formula & symmetry & system & functional & remark & result \\
\hline
monoclinic Cu$_{12}$Sr & C2/m & - & PBEsol & - & mean density of states in a window of roughly ±0.4 eV centred on E$_F$ 0.327 states/eV per atom \\
cubic LuF$_3$ & Pm$\bar{3}$m & neutral Lu vacancy ($\mathrm{V_{Lu}}$), Lu-rich case, periodic cell with 32 atoms & PBEsol & - & formation energy 19.42 eV \\
L12 Pd$_3$Ti & - & Pt substituting for Ti ($\mathrm{Pt_{Ti}}$), site fraction 1/8 & OFR2 & doubtful: the average over energy may be far from the value at the Fermi level itself, and can even change the other way & mean density of states in a window of roughly ±0.4 eV centred on E$_F$ 0.528 states/eV per atom \\
Mg3Sc3CuGe2 & P31m & Sb substituting for Ge, 1 in 6 & r²SCAN-L & doubtful: it includes the strain energy of another functional's geometry & substitutional energy 0.14 eV \\
tetragonal Ga$_2$MgTe$_4$ & I$\bar{4}$2m & (101) surface, 16.1 Å slab & OFR2 & - & CBM depth below vacuum 4.24 eV \\
orthorhombic CoSeBr & Pmmn & - & r2SCAN & doubtful & spin polarization near the Fermi level 38.94 % \\
trigonal Si$_{11}$C & P3m1 & As substituting for Si ($\mathrm{As_{Si}}$) (site 4 of 11), As doping level: 2.27% & GFN1-xTB (tight binding) & - & mean density of states in a window of roughly ±0.4 eV centred on E$_F$ 0.237 states/eV per atom \\
SnGe$_5$S$_4$Se$_8$ & - & freestanding sheet & PBEsol & - & ionization potential (IP) 5.75 eV \\
rhombohedral YHBr$_2$ & R3m & neutral H interstitial ($\mathrm{H_{i}}$), 28-atom cell, chemical potentials of the pure elements & r²SCAN+D3(BJ) & - & formation energy 2.83 eV \\
CdHg4Te5 & Imm2 & (010) surface, 11.5 Å film & r2SCAN & - & ⟨d$_{NN}$⟩ 2.798 Å; film thickness measured between the outermost atomic centers 9.705 Å; shortest interatomic distance 2.777 Å \\
InGa5P6 & Pm & neutral Li interstitial, 24-atom cell, from the pure elements & SevenNet-0+D3(BJ) (machine-learned potential) & - & formation energy -0.70 eV \\
tetragonal Al$_5$P$_4$Sb & I$\bar{4}$ & (100) surface, 8.8 Å slab & r²SCAN+rVV10 & - & ionization potential (IP) 4.89 eV \\
monoclinic WScN$_3$ & P2$_1$/m & (001) surface, 7.5 Å slab & LDA & - & CBM depth below vacuum 3.75 eV \\
rhombohedral TiKS$_2$ & R3m & (11$\bar{2}$0) surface, 7.1 Å slab & PBEsol & - & vacuum work function 2.19 eV \\
monoclinic In$_2$GaScN$_4$ & Pm & - & optB88-vdW & - & heat of formation -0.64 eV atom⁻¹ \\
triclinic Se$_3$S & P1 & - & HSE06+D3(BJ) & - & computed electronic band gap 1.87 eV \\
cinnabar-type HgSe & P3221 & - & r²SCAN+rVV10 & - & unit-cell edge length a 4.301 Å; c-axis length 9.809 Å \\
orthorhombic Al$_3$Pt & Pnma & (100) surface, 10.2 Å slab & AM05 & doubtful: it includes the strain energy of another functional's geometry & surface energy σ 1.83 J/m^2 \\
Ca2Ir2GaSi & P4mm & - & r²SCAN+D3(BJ) & - & mean density of states in a window of roughly ±0.4 eV centred on E$_F$ 0.380 states/eV per atom \\
monoclinic Cu$_2$Te & C2/m & - & r²SCAN+SOC & - & mean density of states in a window of roughly ±0.4 eV centred on E$_F$ 0.224 states/eV per atom \\
trigonal Ge$_2$BiInTe$_5$ & P3m1 & neutral Te vacancy ($\mathrm{V_{Te}}$) (site 4 of 5), 36-atom cell, chemical potentials of the pure elements & r²SCAN+rVV10 & - & formation energy 1.41 eV \\
monoclinic WPO$_5$ & C2/c & N substituting for O ($\mathrm{N_{O}}$) (site 1 of 3), site fraction 1/20 & PBEsol & - & mean density of states in a window of roughly ±0.4 eV centred on E$_F$ 0.387 states/eV per atom \\
cubic TlHgKTe & F$\bar{4}$3m & As substituting for Te ($\mathrm{As_{Te}}$), site fraction 1/8 & r2SCAN & - & M$_{tot}$ per cell 1 Bohr magnetons; maximum site-projected spin moment 0.266 Bohr magnetons \\
rhombohedral AuMg$_2$Ba & R3m & Cd substituting for Au ($\mathrm{Cd_{Au}}$), site fraction 1/8 & r²SCAN+D3(BJ)-ATM & - & mean density of states in a window of roughly ±0.4 eV centred on E$_F$ 0.696 states/eV per atom \\